According to r2SCAN, a P antisite on the In site next to substitutional Be on the In site in zinc-blende indium phosphide (F-43m) (charge -1, Cs symmetry, local vibrational mode: the 6th highest of 13 found about its light atoms) (remark: further local modes may be missing; the cell may be too small; may lie within the host's longitudinal optical band) has a harmonic wavenumber of 349 cm-1.

At the PBEsol at r2SCAN's lattice level, substitutional P on the Si site next to substitutional B on the Si site in beta-silicon nitride (P6$_3$/m) (charge +1, C1 symmetry, local vibrational mode: the 2nd highest of 2 found about its light atoms, in a phonon gap) (remark: its lab check passed, but had no case like this; the defect has a further local mode, which wasn't calculated; may lie within the host's longitudinal optical band) shows a harmonic wavenumber (84-site cell, one k-point) of 767 cm-1.

At the r2SCAN level, an O atom (neighbours Ga at 1.86 Å (which has 4 O), Ga at 1.89 Å (5 O), Ga at 1.99 Å (4 O); 2.48 Å from the defect) at an O vacancy (charge +1; the missing O was bonded to 2 Ga and 1 Zn; nearest metals Ga at 1.6 Å, Zn at 1.8 Å, Ga at 3.1 Å, Zn at 3.3 Å and Ga at 3.5 Å) in gallium zinc oxide (amorphous, 2 Ga per 1 Zn) (remark: not checked against measurements; a learned potential made the glass; this form is never the stable one in HSE06) shows an isotropic ¹⁷O hyperfine coupling of -131 MHz, a principal ¹⁷O hyperfine value (smallest in size) of -115 MHz, a principal ¹⁷O hyperfine value (middle in size) of -115 MHz and a principal ¹⁷O hyperfine value (largest in size) of -161 MHz.

At the HSE06 level, an interfacial Ge dangling bond (O₂Ge back-bonds) at the Ge(001)/GeO$_2$ interface, structural model 2 (1.1 Å into the amorphous GeO2 from interface 1, total charge 0, reaction: Ge-H + H′2 → Ge-H′ + HH′) (remark: one path at one site in one model; not checked against measurements) shows an energy of the initial state relative to the neutral passivated site alone and H2 in the gas of 0.15 eV, an energy of the transition state relative to the neutral passivated site alone and H2 in the gas of 2.92 eV and an energy of the final state relative to the neutral passivated site alone and H2 in the gas of 0.61 eV.

According to harmonic transition-state theory on optB88-vdW//rev-vdW-DF2, the reaction AlBrI$_2$* → AlI$_2$* + Br* on Al-terminated D023-ZrAl$_3$(110) (remark: the same calculation in rev-vdW-DF2 missed its lab check on barriers) has a log10 of the forward rate constant in s⁻¹ (200 °C) of 12.2, a log10 of the forward rate constant in s⁻¹ (300 °C) of 12.3, a log10 of the forward rate constant in s⁻¹ (400 °C) of 12.3, a log10 of the backward rate constant in s⁻¹ (300 °C, per site at unit coverages) of 11.0 and a log10 of the reaction probability per collision from the gas (300 °C) of 0.0.

According to HSE06-D3(BJ)//r2SCAN+rVV10, the reaction O-H* + BCl3 + NMe3 → O-BCl2* + NMe3·HCl (first ligand exchange) on α-cristobalite SiO2(101) with 4.9 single silanols per nm² (1.63 nm² cell) has a theoretical gap of the thin slab with its surface states (before the step) of 7.75 eV, a highest occupied level of the slab (before the step, relative to vacuum) of -9.19 eV and a lowest unoccupied level of the slab (before the step, relative to vacuum) of -1.44 eV.

According to r2SCAN, Ga_Hf defect near the interface between amorphous HfO$_2$ and the amorphous InGa$_3$Zn$_2$O$_8$ beneath it (interface 1, depth 0.5 Å into a-HfO$_2$, 6 oxygen neighbors) (remark: one site in one model; shallow levels aren't counted) has a stable charge across the gap of amorphous InGa3Zn2O8 of -1 e.

According to ωB97M-V/SMD//B3LYP-D4, the transition state in the aqueous cleavage of the Ti-N bond of Ti(OOH)(OH)2-NHTi(OH)3 (a cluster model of titanium nitride in peroxide) by acid hydrolysis with H3O⁺ (3 further explicit waters, etchant at 1 mol/L, hydrolysis; at this point: Ti-N breaks) has a Ti-N Wiberg bond order (bond to the leaving group) of 0.19.

At the PBE0-D3(BJ) on r2SCAN+rVV10 geometries level, the reaction Si-O + HCl → Si-Cl + H-O of one molecule with one Si-O bond in vitreous MgSiO$_3$ (typical-bond average, N = 3) (remark: the same calculation in r2SCAN+rVV10 missed its lab check on reaction energies; a learned potential made the glass; the search is unsure in glasses with a metal; many such bonds gave no path) shows a reaction energy (from the free gas and the empty glass, negative if favourable) of 1.02 eV.

According to binary-encounter-Bethe (BEB) theory on G0W0 levels//ωB97X-D3(BJ), gaseous ZrCl3(StBu) (name: (tert-butanethiolato)trichlorozirconium) (remark: not checked against measurements) has a total electron-impact ionization cross section at 10 eV of 0.0728 Å², a total electron-impact ionization cross section at 12 eV of 0.747 Å², a total electron-impact ionization cross section at 15 eV of 4.42 Å², a total electron-impact ionization cross section at 20 eV of 11.6 Å², a total electron-impact ionization cross section at 30 eV of 21.2 Å² and a total electron-impact ionization cross section at 50 eV of 28.6 Å².

According to RPBE//rev-vdW-DF2, Cl loss from AlCl3* to give AlCl2* and Cl* on the Al-terminated (110) facet of Al3Ti already carrying 8.6 Br adatoms per nm² (1.4 nm² cell) (remark: the layer has a lower arrangement that the search missed; the surface itself rearranges; the layer rearranges into a higher form than its reference, and a lower one may exist; may include a further rebuilding of the surface; only an estimate, as no saddle converged) has an energy of the transition state relative to the gas-phase reactant of 1.42 eV.

According to r2SCAN+rVV10, the etch step F(g) → F (on the site's own Si), with the surface's Si-Si (the named bond) parted (the first reaction of F• near the Si-Si back bond of (*Si)2SiCl2; once the site has reacted with 1 Cl2) on Si(100)-(2×1), with one Cl on each dimer atom (1.18 nm² cell) (remark: this method missed its lab check on barriers; another bond may react more easily; includes the strain of a crowded layer; no saddle was found; semilocal DFT tends to lower or remove radicals' barriers; the barrier from the intact adsorbed state is unknown) has an activation barrier (from the start of the path) of 0.00 eV.

At the r2SCAN on HSE06 geometries level, substitutional Ti on the Hf site next to substitutional C on the O site in orthorhombic hafnia (Pca2$_1$) (charge -1, spin 1/2, on the O site with 3 Hf at a mean 2.10 Å, about C1 symmetry, nucleus: Ti with 1 C at 1.89 Å and 6 O at 2.07 to 2.38 Å, part of the defect, 1.89 Å from the atom with the most spin) (remark: this charge is never the stable one; the electron may be partly the host's own) shows a net spin on the atom (in its Voronoi cell) of 0.099 electrons.

According to DD-r2SCAN, substitutional Mg on the Si site next to substitutional B on the Si site in 4H-silicon carbide (both on k sites of Si, spin moment 3 μB in charge state 0 and 2 μB in charge state -1, metastable in charge state -1) (remark: the spin is unsure; such values missed their lab check) has a vertical emission energy if radiative (electron capture at charge 0) of 2.38 eV, a vertical photoionization energy (electron release from charge -1) of 2.99 eV, a vertical emission energy if radiative (hole capture at charge -1) of 0.51 eV and a vertical photoionization energy (hole release from charge 0) of 1.13 eV.

According to PBEsol, the band of the Al-O stretch of OH bonded to Al and In (one mode per cell) at the reacting site before the step O-H* + O-AlCl2* → (O)2AlCl* + HCl (earlier: AlCl3 monomer binds at O-H and loses Cl as HCl) on amorphous InGaZnO$_4$ with 6.9 OH/nm² (1.2 nm² surface cell) (remark: not checked against measurements; one small patch, and a learned potential made the glass; other bonds also changed, which the equation doesn't show; rough, from few k-points) has an infrared intensity (per cell, summed over both in-plane directions) of 130 km/mol.

At the ωB97M-V//ωB97X-D3(BJ) level, SiH(CH$_3$)$_3$ + HBr → SiBr(CH$_3$)$_3$ + H$_2$ (gas-phase protonolysis) (remark: this method missed its lab check on activation energies) shows an activation enthalpy at 298 K (from separated reactants, singlet path) of 115.3 kJ/mol.

At the r2SCAN level, a Zn atom (bonded to 4 O; 3.77 Å from the defect) at an O vacancy holding two H (charge +2; as one H on metal and a hydroxyl; the missing O was bonded to 1 In and 2 Ga; nearest metals Ga at 1.9 Å, Ga at 2.2 Å, In at 2.8 Å, In at 3.4 Å and In at 3.5 Å) in amorphous InGaZnO_x (In/Ga/Zn molar ratio 3/1/1) (remark: not checked against measurements; a learned potential made the glass; without the cell's charged background, about 0.2 eV higher per unit of positive charge; with the core hole its sign may differ) shows an initial-state Zn 1s binding-energy shift (relative to its element's mean in the defect-free film) of -0.20 eV and an initial-state Zn 1s binding-energy shift (relative to the same atom without the defect) of 0.05 eV.

At the harmonic transition-state theory on rev-vdW-DF2 level, N$_2$H$_4$* → NH$_2$NH* + H* on Ru(0001) already carrying 5.9 × 10¹⁴ Cl adatoms/cm² (supercell area of 1.02 nm²) (remark: this method missed its lab check on clean surfaces' barriers; any barrier to entering the layer is left out) shows a log10 of the reaction probability per collision from the gas (300 °C, if the layer doesn't block it) of 0.0.

At the HSE06 level, substitutional Cr on the Si site in zircon-type ZrSiO$_4$ (chemical potentials referenced to the elemental phases) (remark: a hybrid suits this metal reservoir poorly; not checked against measurements) shows a formation energy with Fermi level at valence band top (charge -2) of 12.92 eV.

According to HSE06 ΔSCF on r2SCAN geometries, an O atom (neighbours Zn at 1.89 Å (which has 4 O), Zn at 1.95 Å (4 O), Zn at 1.97 Å (4 O), Zn at 2.07 Å (4 O); 3.86 Å from the defect) at an O vacancy (charge 0; the missing O was bonded to 2 In and 2 Zn; nearest metals In at 1.5 Å, Zn at 2.0 Å, In at 2.5 Å, Zn at 2.5 Å and Zn at 3.3 Å) in indium zinc oxide (amorphous, 1 In per 5 Zn) (remark: not checked against measurements; a learned potential made the glass; includes a lasting rearrangement of the glass) has a core-level O 1s binding-energy shift (relative to its element's mean in the defect-free film) of -0.09 eV.

According to harmonic transition-state theory on optB88-vdW//rev-vdW-DF2, the reaction Co(tmeda)Cl* → CoCl* + tmeda* on Co/Si-terminated CoSi2(110) (tmeda: tetramethylethylenediamine) (remark: the same calculation in rev-vdW-DF2 missed its lab check on barriers; DFT didn't follow the whole path) has a log10 of the forward rate constant in s⁻¹ (200 °C) of 3.7, a log10 of the forward rate constant in s⁻¹ (300 °C) of 5.3, a log10 of the forward rate constant in s⁻¹ (400 °C) of 6.4 and a log10 of the backward rate constant in s⁻¹ (300 °C, per site at unit coverages) of 0.5.

At the HSE06 level, interstitial-type H defect near the interface of an orthorhombic Hf$_{0.5}$Zr$_{0.5}$O$_2$(100) layer on non-crystalline Al$_2$O$_3$ (o-Hf$_{0.5}$Zr$_{0.5}$O$_2$, d = 6.5 Å from interface 1, coordinated by 1 O for q = +1 and by 1 Hf + 1 Zr for q = -1) (remark: one site in one model; the H stays a proton, with its electrons on the stack's own atoms; its depth differs with its charge; this method missed its lab check) shows an effective correlation energy U (charge 0) of -2.66 eV.

At the rev-vdW-DF2 level, a single Bi adatom on bare cubic TaN(100), distorted (remark: the same calculation in r2SCAN+rVV10 missed its lab check on barriers; a soft, vacancy-free slab, unlike the real crystal) shows a hopping diffusion barrier in the easiest direction of 0.377 eV and a hopping diffusion barrier in the second easiest direction of 0.480 eV.

According to ωB97M-V//ωB97X-D3(BJ), the reactant complex of the gas-phase ligand exchange Ti(CH3CH(CH3)O)4 + SiH2Cl2 → Ti(CH3CH(CH3)O)3Cl + SiH2ClOCH(CH3)2 (in the singlet electronic state) (remark: not checked against measurements) has an enthalpy at 298 K relative to the separated reactants of -30.1 kJ/mol.

At the r2SCAN level, an O atom (bonded to 2 Ga and 2 Zn; 3.15 Å from the defect) at interstitial H (charge -1; as H on metal; nearest metals Zn at 1.8 Å, Ga at 1.8 Å, Zn at 2.2 Å, Zn at 2.5 Å and Zn at 2.7 Å) in amorphous InGaZnO_x (In/Ga/Zn molar ratio 1/1/4) (remark: not checked against measurements; a learned potential made the glass; usually not the lowest form at this charge; without the cell's charged background, about 0.2 eV higher per unit of positive charge; with the core hole its sign may differ) shows an initial-state O 1s binding-energy shift (relative to its element's mean in the defect-free film) of -0.06 eV and an initial-state O 1s binding-energy shift (relative to the same atom without the defect) of 0.03 eV.

According to DLPNO-CCSD(T)/CBS//B3LYP-D4 plus ωB97M-V/SMD solvation, the aqueous reaction H2O2 + Zn(OH)(SeH)(H2O)2 → H2O + Zn(OH)(OSeH)(H2O)2 (undissociated molecules at 1 mol/L in pure water, no explicit solvent) (remark: checked against only a few measurements) has a Gibbs energy of reaction at 25 °C of -161.6 kJ/mol.

At the r2SCAN level, an In atom (bonded to 5 O; 2.51 Å from the defect) (the higher in shift of 2 such) at interstitial H (charge -1; as H on metal; nearest metals In at 1.9 Å, In at 2.5 Å, In at 2.5 Å, Zn at 2.5 Å and Ga at 2.7 Å) in amorphous InGaZnO_x (In/Ga/Zn molar ratio 2/1/3) (remark: not checked against measurements; a learned potential made the glass; usually not the lowest form at this charge; without the cell's charged background, about 0.2 eV higher per unit of positive charge; with the core hole its sign may differ) shows an initial-state In 1s binding-energy shift (relative to its element's mean in the defect-free film) of 0.05 eV and an initial-state In 1s binding-energy shift (relative to the same atom without the defect) of -0.06 eV.

According to rev-vdW-DF2, solid Os(cod)(C7H7F) (C7H7F has SMILES Cc1ccc(F)cc1) (molecular crystal, space group P21/c, 4 formula units per primitive cell, hypothetical packing copied from the Ru analogue, an ordered model of a disordered crystal) (remark: this method missed its lab check on differences between like compounds; this functional's sublimation energies depend on the pseudopotentials) has a static sublimation energy (no vibrations) of 113.0 kJ/mol, a sublimation enthalpy at 298 K of 107.7 kJ/mol, an energy to separate the crystal into unrelaxed molecules of 114.7 kJ/mol and an energy change of a free molecule on relaxing from its shape in the crystal of -1.6 kJ/mol.

At the PBEsol level, the band of the in-plane vibration of H bonded to three Rh (the higher in wavenumber of 2 such; 2 modes per cell) at the reacting site after the step H2 → H* + H* (H2 dissociates at a bond to H) on bare Rh(111) (1.0 nm² cell) (remark: not checked against measurements; the product may have lower forms) shows an infrared intensity (per cell, field normal to the surface) of 0.1 km/mol.

According to transition-state theory on PBEsol with r2SCAN+rVV10's prefactor, a single Al atom adsorbed on Ta(100) (remark: the same calculation in r2SCAN+rVV10 missed its lab check on barriers) has a rate per path of hopping in the easiest direction (25 °C) of 1.1e-10 s⁻¹, a rate per path of hopping in the easiest direction (100 °C) of 4.3e-06 s⁻¹, a rate per path of hopping in the easiest direction (250 °C) of 0.73 s⁻¹ and a rate per path of hopping in the easiest direction (400 °C) of 580 s⁻¹.

According to HSE06, substitutional Si on the As site next to substitutional O on the As site in zinc-blende gallium arsenide (F-43m) (charge -1, spin 1/2, about C1 symmetry, nucleus: Si with 4 Ga at 2.37 to 2.42 Å, part of the defect, 4.53 Å from the atom with the most spin) (remark: this charge is never the stable one; rough, as it's sensitive to the k-mesh; the isotropic part lacks core polarization) has a principal ²⁹Si hyperfine value (smallest in size) of -2.39 MHz, a principal ²⁹Si hyperfine value (middle in size) of -2.46 MHz and a principal ²⁹Si hyperfine value (largest in size) of -5.26 MHz.

At the LAK on r2SCAN geometries level, a Ga atom (with a share of the trapped electrons; neighbours O at 1.87, 1.88 and 2.10 Å; nearest metal Zn at 2.62 Å; 1.49 Å from the defect) at an O vacancy (charge 0; the missing O was bonded to 1 Ga and 2 Zn; nearest metals Ga at 1.5 Å, Zn at 1.6 Å, Zn at 1.8 Å, Zn at 2.9 Å and Zn at 3.8 Å) in amorphous Ga-Zn oxide (Ga:Zn = 1:1) (remark: such values missed their lab check; a learned potential made the glass; the sign means little, as η is near 1) shows a quadrupole coupling C_Q of ⁷¹Ga of -29.0 MHz and a field-gradient asymmetry η of 0.98.